Computed values

Formula  Case  Functional  Length of the newly formed C-Al bond in the product [Å]  Length of the newly formed In-As bond in the product [Å]
otherwise clean AlAs(110)  reaction In(CH3)2* → InCH3* + CH3* (decomposition of an adsorbed fragment; the group's CH3 moves to a surface Al atom that is three or more bonds from its site, and its In atom bonds to a surface As atom that is two bonds from its site) at two bonded surface atoms (Al-CH3 and As-In(CH3)2), 1.36 nm² cell  r2SCAN+rVV10  1.97  2.71